crystal & space group & system & functional & remark & result \\
\hline
Zn4HfSnO8 & P2/m, #10 & - & DFT (PBE) & - & reciprocal of the direction-averaged inverse hole effective mass 1.222 m₀ \\
BiSbS3 & C2/m, #12 & - & PBE+D3(BJ) & - & computed minimum direct energy gap 0.579 eV \\
Ag2PbGeTe4 & Ama2, #40 & -2.4% biaxial strain in (001), no Poisson relaxation & AM05 & doubtful: the gap is so narrow that the bands may be inverted & reciprocal of the direction-averaged inverse hole effective mass 0.210 m₀ \\
Rb4HgP2 & R-3m, #166 & - & PET-OMAD-S (machine-learned potential) & - & C44 4.25 GPa; VRH Poisson's ratio 0.311; polycrystalline longitudinal sound velocity 2.580 km/s; transverse acoustic velocity vT in polycrystalline form 1.351 km/s; ΘD (elastic) 132.9 K \\